Calculated properties

compound & symmetry & case & method & result \\
\hline
LiAsF6 & R-3 & on the lattice of LiPtF6 & PBEsol & calculated min. direct gap 5.250 eV \\
Cu2FeTiSe4 & I-42m & - & PBEsol & magnetic moment per atom 0.00 μB/atom \\
HgZn$_3$Te$_4$ & P3m1 & - & PBE & formation enthalpy -0.37 eV/atom \\
Sb$_2$Se$_2$Te & R$\bar{3}$m & (0001)-plane biaxial strain: +2%, cell clamped out of plane & PBE+D3(BJ) & wavenumber of the lowest-lying optical phonon at the Brillouin zone centre (negative if imaginary) 54.76 cm-1 \\
LiFe$_6$Ge$_4$ & R$\bar{3}$m & - & PBE & formation enthalpy -0.18 eV/atom \\
In$_2$PSb & R3m & -2.4% [1$\bar{1}$00] uniaxial strain & PBE & volume per atom 31.0 Å³/atom \\
LaAs$_2$AlO$_6$ & R3 & P = 7.5 GPa & PBE+D3(BJ) & calculated E$_{gap}$ 3.24 eV \\
CoPdGe2 & Pmn21 & +3% uniaxial strain along [100], other dimensions held & PW91 & electronic density of states near the Fermi level (within about 0.2 eV) 0.419 states/eV per atom; strain energy per atom 6.091 meV/atom; axial stress under uniaxial loading (tensile positive) 4.330 GPa \\